First-principles data

Compound, Space group, System, Theory, Result, observed
PdBi, P21/c, -, DFT-PBEsol, crystal density 12.59 g/cm^3; decomposition energy (negative if stable) -35 meV per atom; electronic DOS g(EF) 0.45 per eV per atom, "PdBi (sobolevskite, P63/mmc): density 11.88 g/cm³ (X-ray density)"
MnCoSn4, I4/m, -, DFT-r2SCAN, crystal density 8.06 g/cm^3; decomposition energy (negative if stable) 136 meV per atom; atomisation energy per atom 3.43 eV atom⁻¹; electronic DOS g(EF) 0.22 per eV per atom, -
matlockite-type samarium oxychloride, -, -, DFT-r2SCAN, crystal density 6.26 g/cm^3; decomposition energy (negative if stable) -171 meV per atom, -
PaBe13, Fm-3c, -, DFT-r2SCAN, crystal density 4.35 g/cm^3; decomposition energy (negative if stable) -83 meV per atom; atomisation energy per atom 4.11 eV atom⁻¹; electronic DOS g(EF) 0.30 per eV per atom, -
Zr4InN2, Cmcm, -, DFT-r2SCAN, crystal density 7.27 g/cm^3; decomposition energy (negative if stable) 87 meV per atom; atomisation energy per atom 6.18 eV atom⁻¹; electronic DOS g(EF) 0.37 per eV per atom, -
Y5GeTe5, C2/m, -, r2SCAN+rVV10, crystal density 5.67 g/cm^3; decomposition energy (negative if stable) -4 meV per atom; atomisation energy per atom 5.07 eV atom⁻¹; electronic DOS g(EF) 0.22 per eV per atom, -
Ca3GaAs3, Pnma, -, DFT-r2SCAN, crystal density 4.01 g/cm^3; decomposition energy (negative if stable) -22 meV per atom; atomisation energy per atom 3.73 eV atom⁻¹, "density 4.02 g/cm³ (orthorhombic, calculated from X-ray cell)"
MgZn2S3, Cc, -, DFT-r2SCAN, crystal density 3.38 g/cm^3; decomposition energy (negative if stable) 19 meV per atom; atomisation energy per atom 3.43 eV atom⁻¹, -
SrIrIn4, Pmma, -, DFT-r2SCAN, crystal density 8.45 g/cm^3; decomposition energy (negative if stable) -23 meV per atom; atomisation energy per atom 3.56 eV atom⁻¹; electronic DOS g(EF) 0.23 per eV per atom, -
Ac6IrO12, R-3, -, DFT-r2SCAN, crystal density 8.66 g/cm^3; decomposition energy (negative if stable) 9 meV per atom; atomisation energy per atom 6.34 eV atom⁻¹, -
Mg2SnSe4, Pnma, -, DFT-r2SCAN, crystal density 4.52 g/cm^3; decomposition energy (negative if stable) 5 meV per atom; atomisation energy per atom 3.42 eV atom⁻¹, -
BaAu2SnS4, C2221, -, r2SCAN+rVV10, crystal density 6.40 g/cm^3; decomposition energy (negative if stable) -11 meV per atom; atomisation energy per atom 4.09 eV atom⁻¹, "density 6.34 g/cm³ (orthorhombic, calculated from lattice parameters)"
LaCoSi2, Cmcm, -, DFT-r2SCAN, crystal density 5.87 g/cm^3; decomposition energy (negative if stable) 27 meV per atom; electronic DOS g(EF) 0.53 per eV per atom, -
Zr3GeN2, P63/mmc, -, DFT-r2SCAN, crystal density 7.14 g/cm^3; decomposition energy (negative if stable) 102 meV per atom; atomisation energy per atom 6.58 eV atom⁻¹; electronic DOS g(EF) 0.30 per eV per atom, -
Sc2Ti2O7, C2/m, -, DFT-r2SCAN, crystal density 3.44 g/cm^3; decomposition energy (negative if stable) 10 meV per atom; atomisation energy per atom 6.94 eV atom⁻¹, -
SrPd5, P6/mmm, -, vdW-DF-cx, crystal density 9.43 g/cm^3; decomposition energy (negative if stable) -2 meV per atom; electronic DOS g(EF) 0.89 per eV per atom, density 9.266 g/cm³ (Cu5Ca type)
Li3AgS2, Ibam, -, r2SCAN+rVV10, crystal density 3.14 g/cm^3; decomposition energy (negative if stable) 13 meV per atom; atomisation energy per atom 3.51 eV atom⁻¹, -
Hf4N3, C2/m, -, DFT-r2SCAN, crystal density 13.60 g/cm^3; decomposition energy (negative if stable) 41 meV per atom; atomisation energy per atom 7.41 eV atom⁻¹; electronic DOS g(EF) 0.34 per eV per atom, -
Sb3Se2, R-3m, -, r2SCAN+rVV10, crystal density 6.27 g/cm^3; decomposition energy (negative if stable) 68 meV per atom; atomisation energy per atom 2.88 eV atom⁻¹; electronic DOS g(EF) 0.58 per eV per atom, -
zinc cyanamide (ZnCN2), I-42d, -, DFT-r2SCAN, crystal density 3.35 g/cm^3; decomposition energy (negative if stable) -131 meV per atom; atomisation energy per atom 4.81 eV atom⁻¹, -
Na2(C3H6O4SCl)2·H2O, C2/c, -, r2SCAN+rVV10, crystal density 1.85 g/cm^3; decomposition energy (negative if stable) 166 meV per atom; atomisation energy per atom 4.14 eV atom⁻¹, -
hafnium tin carbide MAX phase, -, -, DFT-r2SCAN, crystal density 11.70 g/cm^3; decomposition energy (negative if stable) -25 meV per atom; atomisation energy per atom 6.77 eV atom⁻¹; electronic DOS g(EF) 0.37 per eV per atom, density 11.8 g/cm³ (theoretical density from lattice parameters)
SnGeSe2, Pmc21, -, vdW-DF-cx, crystal density 5.96 g/cm^3; decomposition energy (negative if stable) 10 meV per atom, -
Ba3SrMg4F16, Cm, -, DFT-r2SCAN, crystal density 4.39 g/cm^3; decomposition energy (negative if stable) 14 meV per atom; atomisation energy per atom 5.21 eV atom⁻¹, -
FeIrBr6, C2, -, r2SCAN+U+rVV10, crystal density 5.64 g/cm^3; decomposition energy (negative if stable) -1 meV per atom, -
InSbTe4, C2/m, -, HSE06+D3, crystal density 7.05 g/cm^3; decomposition energy (negative if stable) 80 meV per atom, -
NaSr2Au4, P-1, -, DFT-r2SCAN, crystal density 9.28 g/cm^3; decomposition energy (negative if stable) 63 meV per atom; atomisation energy per atom 3.25 eV atom⁻¹; electronic DOS g(EF) 0.31 per eV per atom, -
Zn5Te4Se, I-4, spin-restricted, r2SCAN+rVV10, crystal density 5.66 g/cm^3; atomisation energy per atom 2.70 eV atom⁻¹, -
SrPt2, Fd-3m, -, r2SCAN+rVV10, crystal density 13.46 g/cm^3; decomposition energy (negative if stable) -89 meV per atom; atomisation energy per atom 5.66 eV atom⁻¹; electronic DOS g(EF) 0.68 per eV per atom, density 13.65 g/cm³ (Cu2Mg type (C15))
MgNb4O10, P1, -, DFT-r2SCAN, crystal density 5.21 g/cm^3; decomposition energy (negative if stable) 73 meV per atom; atomisation energy per atom 6.54 eV atom⁻¹, -
SrAg2SnS4, I222, -, r2SCAN+rVV10, crystal density 4.87 g/cm^3; decomposition energy (negative if stable) 2 meV per atom; atomisation energy per atom 3.88 eV atom⁻¹, -
nickel arsenate (Ni3(AsO4)2), Cmce, -, r2SCAN+U+rVV10, crystal density 5.58 g/cm^3; decomposition energy (negative if stable) -20 meV per atom, "Ni3(AsO4)2 (xanthiosite, P21/c): density 5.37 g/cm³ (measured specific gravity)"